Computed values

According to r²SCAN, tantalum-site vanadium (site 2 of 2) in calciotantite (CaTa4O11) (sublattice concentration 1/8) has a substitution energy of 2.77 eV.
According to mBEEF, the (010) surface of CoPTe [P21/c] (11.5 Å film) (remark: doubtful: it includes the strain energy of another functional's geometry) has a surface energy of 1.04 J/m2.
At the LAK level, tetragonal Hf1 Li2 Pb2 Rh2 Ti1 [P-4m2] shows an onset of strong absorption (10 per μm) of 1.552 eV, a reflectance at 589 nm of 54.33 %, a refractive index at 589 nm of 5.065, an extinction coefficient at 589 nm of 2.752, a refractive index at 193 nm of 1.175 and an extinction coefficient at 193 nm of 2.269.
According to PBEsol+D3(BJ), the (100) tetragonal Ag1 Al2 Cu1 Te4 surface [I-42m] (12.1-Å-thick slab) has a calculated smallest direct gap of 0.676 eV.
According to r²SCAN, tetragonal Al9 Hf2 Sc1 [P4/mmm] has a density of states within about 0.4 eV of the Fermi level of 0.352 states/eV per atom.
At the MACE-MPA-0 (machine-learned potential) level, hexagonal Au1 Ga1 Hf4 N2 [P-6m2] shows a volume of 15.6 Å³/atom.
At the sX-LDA level, the (11-20) surface of SrGa2Si2 [P-3m1] (4.2 Å film) (remark: doubtful: this k-mesh is coarse for a metal) shows an ionization potential of 4.13 eV.
At the r²SCAN+SOC level, the neutral V_Ba defect (4-fold site) in orthorhombic Au1 Ba3 Ga1 [Fmmm] (cell size N_atoms = 30) shows a density of states within about 0.4 eV of the Fermi level of 0.779 states/eV per atom.
According to PET-OMAD-S (machine-learned potential), the (100) tetragonal As1 Cd1 Cs1 surface [P4/nmm] (6.9-Å-thick slab) has a surface energy of 0.38 J/m2.
At the PET-MAD-S 1.6 (machine-learned potential) level, the neutral V_Hf defect in tetragonal C1 Hf1 Mg1 Ti2 [P4/mmm] (relative to the pure elements, supercell of 30 atoms) shows a formation energy of 3.33 eV.
According to r²SCAN+D3(BJ)-ATM, the neutral Ca_La defect (site 1 of 2) in monoclinic Ca1 La2 Se4 [P2/m] (cell size N_atoms = 28) (remark: doubtful: the moment doesn't fit the electron count, so bands are partly filled on this k-mesh) has a calculated widest gap near the Fermi level of 1.722 eV and a calculated gap between filled and empty levels of 0.000 eV.
According to r²SCAN, the (100) orthorhombic Ge1 In2 Pd5 surface [Pbam] (14.0-Å-thick slab) has a density of states within about 0.2 eV of the Fermi level of 0.361 states/eV per atom.
At the AM05 level, the neutral V_Te defect (site 5 of 5) in monoclinic Se3 Te5 Zn8 [Cm] (relative to the pure elements, supercell of 32 atoms) (remark: doubtful: it includes the strain energy of another functional's geometry) shows a formation energy of 3.01 eV.
According to HSE06, Sc substituting for Nb (site 3 of 3) in Nb5Si3 [I4/mcm] (10% Sc) has a density of states within about 0.4 eV of the Fermi level of 0.265 states/eV per atom.
According to GGA-PBEsol, DyVO4 [I41/amd] has a formation energy of -3.00 eV/atom.
At the N12-SX level, the (010) monoclinic Hg2 Se3 Te2 Zn3 surface [Cm] (6.3-Å-thick slab) shows a calculated band gap of 2.07 eV.
According to HSE12s+SOC, orthorhombic C4 Nb1 Sc1 Zr2 [Imma] has a density of states within about 0.4 eV of the Fermi level of 0.134 states/eV per atom.
According to GGA-PBEsol, the (100) orthorhombic Cu1 La3 surface [Imm2] (9.0-Å-thick slab) has a density of states within about 0.2 eV of the Fermi level of 1.293 states/eV per atom.
At the GGA-PBEsol level, the Bi_Ge defect (next to 5 Ge, 2 Mo and 3 W) in orthorhombic Ge10 Mo4 W1 [Fmmm] (sublattice concentration 1/30) shows a density of states within about 0.4 eV of the Fermi level of 0.272 states/eV per atom.
At the HISS level, the (110) orthorhombic O4 Sr1 W1 surface [Cmc21] (11.2-Å-thick slab) (remark: doubtful: the cells may differ in a second way, such as a distortion that only some of them made, so their differences needn't come from the stated change) shows an electron affinity of 2.37 eV.
According to r²SCAN, the (311) L12 Pt3Al surface (7.0-Å-thick slab) has a density of states within about 0.2 eV of the Fermi level of 0.640 states/eV per atom.
According to DD-PBE0, orthorhombic Al1 As3 In3 Sb1 [Pmm2] has a calculated widest gap near the Fermi level of 0.387 eV and a calculated gap between filled and empty levels of 0.387 eV.
At the GGA-PBEsol level, the P_O defect in cubic B1 Nb1 O4 [F-43m] (sublattice concentration 1/16) shows a net spin moment of the cell of 1 μB and a largest spin moment on one atom of 0.335 μB.
According to HSE06, the (110) tetragonal Ag1 Cu1 La1 Y1 surface [P4mm] (7.5-Å-thick slab) has a work function of 3.04 eV.